DFT results

Bi4InGaSb2Te12 (Pm) / PBE+D3(BJ) (remark: doubtful: the cell and its end members may not have kept one structure) / energy of mixing from Bi2InSbTe6 and Bi2GaSbTe6 in the Cm structure: 5.261 meV/atom